{"compound": "a-InGaZnO₄ (low density, 5.24 g/cc)", "system": "Ga atom (bonded to 4 O; 3.23 Å from the defect) at interstitial H (charge +1; as a hydroxyl; nearest metals Zn at 2.4 Å, In at 2.6 Å, In at 2.9 Å, In at 3.1 Å and Ga at 3.2 Å)", "method": "r2SCAN", "remark": "such values missed their lab check; a learned potential made the glass", "⁷¹Ga C_Q [MHz]": 13.4, "asymmetry parameter η of the electric field gradient tensor": 0.30}